{"formula": "cubic scandium(III) oxide", "sg": "Ia-3, No. 206", "case": "As on the Sc site, Wyckoff 8a site, 6-fold coordinated by O, mean neighbour distance 2.12 Å", "xc": "r2SCAN with HSE06 band edges", "remark": "such peaks were too low in GaN", "emission peak if radiative (electron capture at charge +1) [eV]": 2.02}
{"formula": "amorphous InGaZnO_x (In/Ga/Zn molar ratio 4/2/3)", "case": "Zn atom (bonded to 4 O at 1.93 to 2.02 Å), defect-free quenched configuration #3", "xc": "r2SCAN with semicore states", "remark": "such values missed their lab check; a learned potential made the glass", "quadrupole coupling C_Q of ⁶⁷Zn [MHz]": 35.7}
{"formula": "wurtzite GaN", "sg": "P63mc", "case": "Fe on Ga's site next to a vacancy of N, charge +3, spin 5/2, about C3v symmetry, nucleus: Fe with 4 N at 1.90 to 2.33 Å and 3 Ga at 2.71 Å, part of the defect and with the most spin", "xc": "PBEsol on HSE06 geometries", "remark": "transition-metal guests' couplings missed their lab check; the orbital term is left out, and may be large", "isotropic ⁵⁷Fe hyperfine coupling a [MHz]": 0.29, "axial ⁵⁷Fe hyperfine coupling b (A∥ = a + 2b) [MHz]": -0.34}
{"formula": "amorphous SiO2 surface with OH at an areal density of 4.1 nm⁻²", "case": "I atom (in a molecule with no bond to the surface; bonded to C; accepting 2 H bonds from O) of intact adsorbed EtI, surface coverage 0.69 nm⁻²", "xc": "HSE06 ΔSCF on r2SCAN+rVV10 geometries", "remark": "its lab check passed, but had no case like this; one small patch, and a learned potential made the glass; the surface is metastable, as it has a lower form", "core-level I 3d5/2 binding energy (from the vacuum level of the adsorbate-free surface, calibrated to one measured line) [eV]": 626.14}
{"formula": "gas-phase ion-pair formation e⁻ + Rh(NH2)(chd) → Rh(chd)⁺ + NH2⁻ + e⁻", "case": "chd: 1,3-cyclohexadiene", "xc": "B2GP-PLYP-D3(BJ)//ωB97X-D3(BJ)", "remark": "not checked against measurements", "thermochemical threshold energy at 0 K [eV]": 8.73}
{"formula": "amorphous InGaZnO_x (In/Ga/Zn molar ratio 3/1/1)", "case": "O atom (bonded to 4 In; 3.75 Å from the defect) at an O vacancy holding one H (charge -1; as H on metal; the missing O was bonded to 3 In; nearest metals In at 1.8 Å, In at 2.0 Å, In at 2.5 Å, Zn at 2.6 Å and In at 3.6 Å)", "xc": "HSE06 on r2SCAN geometries", "remark": "such values missed their lab check; a learned potential made the glass; metals trap two of the electrons, and in HSE06 such forms are almost never as stable as charge +1", "quadrupole coupling C_Q of ¹⁷O [MHz]": -1.37}
{"formula": "the reaction Ni(CH3CH(CH3)NCHCHNC(CH3)CH3)* → Ni* + CH3CH(CH3)NCHCHNC(CH3)CH3* on Ni/Si-terminated NiSi(111)", "xc": "optB88-vdW//rev-vdW-DF2", "remark": "this method puts whole depositions too far uphill; the surface itself rearranges", "reaction energy (each species adsorbed separately) [eV]": -0.24}
{"formula": "Pca2₁ HfO2 with 6.25% Gd on cation sites, compensated by vacancies on 1.56% of O sites", "case": "Hf30Gd2O63 SQS (one configuration), (001) film, in-plane strain -3% biaxial, single domain, long axis labelled 1, polarization axis labelled 3 with its sense taken from the fluorite parent", "xc": "PBEsol", "remark": "not checked against measurements", "elastic constant C44 [GPa]": 89, "elastic constant C55 [GPa]": 93, "elastic constant C66 [GPa]": 138}